Simulation summary

Q: What does PBE give for an O dopant on a N site (ON) in rhombohedral Sr$_{2}$NCl in R-3m (doped with 14.3% oxygen)?
A: The lattice constant a is 3.905 Å, the c lattice constant is 21.18 Å, the mean distance between the dopant and its 6 nearest neighbours is 2.662 Å and the ΔV/V (per-atom volumes) is -1.188 %.

Q: What does rev-vdW-DF2 give for monoclinic WMo$_{3}$S$_{5}$Se$_{3}$ in Pm?
A: The formation energy is -0.88 eV per atom.

Q: What does PBE give for an Al dopant on a Si site (AlSi) in cubic PtPdSi in F-43m (1 in every 8 substituted)?
A: The substitution energy is -0.37 eV.

Q: What does PBE+D3(BJ) give for an isolated sheet of monoclinic ScVAs$_{2}$Br$_{2}$ in Pm (1-layer)?
A: The cleaving energy is 0.41 J m-2.

Task: estimate the r2SCAN result for a Nb dopant on a Zr site (NbZr) in monoclinic ZrSe$_{2}$ in P2$_{1}$/c (doped with 6.25% niobium).
Answer: lattice constant a 6.450 Å, lattice parameter b 6.701 Å, c lattice constant 6.686 Å, mean distance between the dopant and its 7 nearest neighbours 2.703 Å and ΔV/V (per-atom volumes) -0.224 %

Task: estimate the GLLB-SC result for an isolated sheet of monoclinic Bi$_{2}$Sb$_{2}$SeTe$_{5}$ in Pm (2-layer stack).
Answer: effective mass of electrons 0.11 m₀

Q: What does r2SCAN give for the (1 0 0) facet of tetragonal WGeSi in I4mm (film thickness 4.9 Å)?
A: The average DOS within approximately ±0.2 eV of the Fermi level is 0.426 states/eV per atom.

Q: What does PBEsol give for the (111) surface of L12 LaSn3 in Pm-3m (11.1 Å film) (remark: doubtful)?
A: The average DOS within approximately ±0.2 eV of the Fermi level is 0.473 states/eV per atom.